Mn3Os3SiAs2 in P-62m | r2SCAN | mass per unit volume 11.65 g/cm^3 | ΔE vs. competing phases 61 meV/atom | cohesive energy E$_c$ 5.22 eV atom⁻¹ | Fermi-level density of states 0.09 per eV per atom
LiCrGe2O6 in C2/c | r2SCAN+U | mass per unit volume 4.71 g/cm^3 | ΔE vs. competing phases 30 meV/atom
PbCuI$_3$ in R$\bar{3}$, rhombohedral | r2SCAN+rVV10 | incompressibility 17 GPa
barium thioaluminate in P3$_1$21, trigonal | r2SCAN | mean atomic volume 25.7 Å³ per atom
N5PuU4 in Cm | r2SCAN | computed E$_g$ 0.00 eV
K$_3$NbSe$_4$ in I$\bar{4}$3m, cubic | r2SCAN+rVV10 | mean atomic volume 31.3 Å³ per atom
half-Heusler ThPtSn | HSE06 | computed E$_g$ (direct) 1.24 eV
NbVCl$_6$ in P$\bar{3}$1m, trigonal | r2SCAN+U+rVV10 | mass per unit volume 3.02 g/cm^3 | ΔE vs. competing phases 41 meV/atom
NaFeS$_2$ in R3, rhombohedral | r2SCAN | mass per unit volume 2.25 g/cm^3 | ΔE vs. competing phases 67 meV/atom | cohesive energy E$_c$ 3.75 eV atom⁻¹
K2LiInF6 in R3 | PBE0 | total magnetic moment per atom 0.00 μ_B/atom
BaNi$_2$P$_2$ in I4/mmm, tetragonal | r2SCAN+rVV10 | mass per unit volume 5.81 g/cm^3 | ΔE vs. competing phases -5 meV/atom | cohesive energy E$_c$ 4.72 eV atom⁻¹ | Fermi-level density of states 0.66 per eV per atom
SbAs7 in P1 | AFQMC on cohesion (against r2SCAN+rVV10) | ΔE$_{coh}$ (AFQMC − DFT) -0.09 eV atom⁻¹